r2SCAN+U gives monoclinic HgFe12O13Cl12 in Pm, No. 6 a site magnetic moment (max.) of 3.91 μB, a magnetisation μ0M of 0.00 T and an E(lowest non-FM order) − E(FM) of -107 meV per magnetic atom.
VASP (PBEsol) predicts that as-grown cubic GaN with 10^16 cm⁻³ Mg doping (growth conditions: 750 °C, anion share 1) has an acceptor energy level of 0.127 eV.
r2SCAN meta-GGA gives rhombohedral YInO2 in R-3m, No. 166 an enthalpy of formation of -2.49 eV per atom.
r2SCAN meta-GGA predicts that TiNbPt8 in P4/m has an enthalpy of formation of -0.60 eV per atom.
r2SCAN meta-GGA gives Tb2Al3C3H2 in R3m (remark: 4f moments left out) a magnetic moment of 0.00 μB/atom.
r2SCAN+rVV10 gives tetragonal cadmium thiogallate in I-42m, No. 121 an enthalpy of formation of -0.82 eV per atom.
r2SCAN meta-GGA gives Tb2Rh3Ge5 in Ibam (remark: 4f moments left out; the magnetic order is undecided) a magnetic moment of 0.01 μB/atom.
the study of a defect (r2SCAN+rVV10, against HSE06's band edges) predicts that H_{i} in tetragonal vanadyl arsenate in P4/n, No. 85 has a formation energy of the defect with the Fermi level at mid-gap, under growth conditions that favour it of -0.51 eV and a formation energy of H_i⁺ at the VBM relative to H2 gas of -2.76 eV.
r2SCAN meta-GGA gives hexagonal WB2P4 in P63mc, No. 186 a theoretical bandgap energy of 0.07 eV.
r2SCAN+rVV10 predicts that tetragonal Be6Te4I3Br in I-42d, No. 122 has a theoretical bandgap energy of 3.02 eV.
DFT (PBE) predicts that BaY2Au3Ge3 in P3m1 has an enthalpy of formation of -0.80 eV per atom.
VASP (PBEsol) predicts that Ta-doped WSe2 (10^20.6 cm⁻³) grown at 950 °C with an anion share of 0.6 (remark: in holes, at the solubility limit) has a common logarithm of the doping limit per cubic centimetre of 21.13.
r2SCAN meta-GGA predicts that orthorhombic TbCoC2 in Amm2, No. 38 has a theoretical density of 8.37 g/cc, an energy relative to competing phases of 9 meV per atom and an electronic density of states at the Fermi level N(EF) of 0.34 per eV per atom.
r2SCAN meta-GGA predicts that TmScBC2 in I4mm (remark: 4f levels left out) has a theoretical bandgap energy of 0.00 eV.
r2SCAN+rVV10 predicts that rhombohedral barium phosphide in R-3c, No. 167 has a theoretical bandgap energy of 1.11 eV.
r2SCAN meta-GGA predicts that hexagonal palladium silicide in P-62m, No. 189 has a magnetic moment of 0.00 μB/atom.